Mg4ZnGa (R-3m)
functional: DFT (r2SCAN)
electronic density of states at the Fermi level N(EF): 0.43 per eV per atom

Ta2Rh5Ge (Pbam)
functional: DFT (r2SCAN)
electronic density of states at the Fermi level N(EF): 0.66 per eV per atom

Lu5In3O (I4/mcm)
functional: DFT (r2SCAN)
electronic density of states at the Fermi level N(EF): 0.24 per eV per atom

HfZr6Zn (Pm-3)
functional: DFT (r2SCAN)
electronic density of states at the Fermi level N(EF): 1.37 per eV per atom

Sc2Ta3C4 (C2/m)
functional: DFT (r2SCAN)
electronic density of states at the Fermi level N(EF): 0.31 per eV per atom

Rh2IrGa3 (P4/mmm)
functional: DFT (r2SCAN)
electronic density of states at the Fermi level N(EF): 0.30 per eV per atom

YHf4Ir5 (P4/mmm)
functional: DFT (r2SCAN)
electronic density of states at the Fermi level N(EF): 0.61 per eV per atom

Sc2Ru5InSi2 (P4/mbm)
functional: DFT (r2SCAN)
electronic density of states at the Fermi level N(EF): 0.63 per eV per atom

Ca2Ni4GaSn3 (P-4m2)
functional: DFT (r2SCAN)
electronic density of states at the Fermi level N(EF): 0.57 per eV per atom

La4RuCu3 (P4/mmm)
functional: DFT (r2SCAN)
electronic density of states at the Fermi level N(EF): 0.76 per eV per atom

Hf2Zr3Cu3 (Immm)
functional: DFT (r2SCAN)
electronic density of states at the Fermi level N(EF): 0.76 per eV per atom

Y2AuGa8 (P4/mmm)
functional: DFT (r2SCAN)
electronic density of states at the Fermi level N(EF): 0.34 per eV per atom

Ti5VAu2 (P-4m2)
functional: DFT (r2SCAN)
electronic density of states at the Fermi level N(EF): 0.65 per eV per atom

Sc2CoRh (Fm-3m)
functional: DFT (r2SCAN)
electronic density of states at the Fermi level N(EF): 0.27 per eV per atom

antiperovskite Co3SnC (Pm-3m)
functional: DFT (r2SCAN)
electronic density of states at the Fermi level N(EF): 0.33 per eV per atom

Ba2Mg5In3 (Ibam)
functional: DFT (r2SCAN)
electronic density of states at the Fermi level N(EF): 0.56 per eV per atom

CuNb2Te4 (C2/m)
functional: DFT (r2SCAN)
electronic density of states at the Fermi level N(EF): 0.48 per eV per atom

LaRuIr2Al4 (R-3m)
functional: DFT (r2SCAN)
electronic density of states at the Fermi level N(EF): 0.41 per eV per atom

LaY3Ga4 (P4/mmm)
functional: DFT (r2SCAN)
electronic density of states at the Fermi level N(EF): 0.45 per eV per atom

Ti2V2Al (C2/m)
functional: DFT (r2SCAN)
electronic density of states at the Fermi level N(EF): 0.55 per eV per atom

VW2Se4S2 (P3m1)
functional: r²SCAN+rVV10
electronic density of states at the Fermi level N(EF): 0.11 per eV per atom

LaAg2Zn (Fm-3m)
functional: DFT (r2SCAN)
electronic density of states at the Fermi level N(EF): 1.11 per eV per atom

MnRuZn2 (I4/mmm)
functional: DFT (r2SCAN)
electronic density of states at the Fermi level N(EF): 0.33 per eV per atom

Sc12Fe6In (Im-3)
functional: DFT (r2SCAN)
electronic density of states at the Fermi level N(EF): 0.87 per eV per atom